| Compound | Space group | System | Method | Volume [Å³ per atom] |
|---|---|---|---|---|
| (Mg0.738Mn0.262)2Si | Fm-3m | substitutionally disordered alloy | r2SCAN | 20.1 |